Computed values

GaAl5P5As (space group Cm), +1% biaxial strain in the (001) plane by r2SCAN => lattice constant a 17.13 Å, lattice constant b 3.936 Å, lattice constant c 7.756 Å, density 2.837 g/cm³, mean distance to the nearest neighbour 2.382 Å, shortest distance from As to its first shell of neighbours 2.438 Å
hexagonal RhSrAs (space group #194) by PBEsol => resistivity times mean free path, ρλ (in the basal plane) 8.094 10⁻¹⁶ Ω m², resistivity times mean free path, ρλ (along c) 47.31 10⁻¹⁶ Ω m², Poisson's ratio (Hill average) 0.330, longitudinal speed of sound in a polycrystal 4.335 km/s, transverse speed of sound in a polycrystal 2.185 km/s, elastic Debye temperature 258.3 K
rutile GeO2 (space group P42/mnm) by LDA => theoretical smallest direct gap 1.731 eV; vs expt.: band gap = 4.68 eV (rutile)
tetragonal Ir2LaB2N (space group #139), under uniaxial strain of -0.8% in the [001] direction by r2SCAN => mean transverse strain 0.279 %
tetragonal Ni2PtCoFe2 (space group #99), -1.6% equibiaxial strain in (110) by HISS (remark: doubtful: it relaxed to a cell whose proportions differ from the given one's by over 8%) => magnetic moment 1.80 μB per atom
rhombohedral GdOF by mTASK => magnetic moment 2.33 μB per atom
Hg3Zn2Se5 (space group Imm2) by r2SCAN => volume 26.6 Å³ per atom
rhombohedral MnCaF6 (space group #148), under uniaxial strain of -4.5% in the [0001] direction by HISS => magnetic moment 0.38 μB per atom
In2Te5(I) by rVV10 => electron effective mass 0.15 electron masses
hexagonal RhCu3 (space group #194) by MS1 => volume 12.0 Å³ per atom
tetragonal AuK5I4 (space group #139) by r2SCAN => theoretical band gap 3.37 eV
Be4Te3S (space group Pm) by rVV10 => volume 22.1 Å³ per atom
monoclinic CrVSe4 (space group #10) by r2SCAN+rVV10 => density 5.647 g/cm³, mean distance to the nearest neighbour 2.489 Å, mean distance from V to its 6 nearest neighbours 2.492 Å, mean distance from Cr to its 6 nearest neighbours 2.493 Å
hexagonal AlAgZr (space group #187), under uniaxial strain of +0.75% in the [0001] direction by SOGGA => theoretical band gap 0.00 eV
trigonal TiZrHfSe6 (space group #149), at 1 GPa by r2SCAN+D3(BJ) => change in volume -2.866 %
rhombohedral RhRbTe2 (space group #166) by B1WC => theoretical band gap 1.21 eV